Simulation summary

ScRhGe (space group Pnma)
functional: r2SCAN, for the best-conducting or the mean polarisation
remark: above a zero of ε1 at 0.47 eV that is too damped to count
lowest plasmon energy for the electric field along the most conductive direction or averaged over directions: 17.46 eV

Ca3Mn2O7 (space group Cmc21)
functional: Boltzmann equation in r2SCAN+U
remark: without scattering by spins
κL,max/κL,min at 300 K from the r²SCAN+U phonon BTE: 1.14
lowest directional κL at 300 K (r2SCAN+U, phonon BTE): 4.35 W/m-K
κl,avg (300 K, phonon BTE, r2SCAN+U): 4.65 W/m-K
orientationally averaged lattice contribution to the thermal conductivity for a crystallite size of 20 nm at 300 K (DFT+U, r2SCAN functional): 2.39 W/m-K

CdZnSi2P4 (space group #82), temperature: 300, grain: 20
functional: DFT (PBEsol)
c-axis lattice thermal conductivity at 300 K (BTE, PBEsol): 13.89 W/m-K

Mg2Pd3In3 (space group #166)
functional: DFT (r2SCAN)
density ρ: 7.38 g/cm^3
formation energy ΔEcp relative to the most competing phases: 24 meV atom⁻¹
cohesive energy of the solid: 3.43 eV/atom
D(EF): 0.38 per eV per atom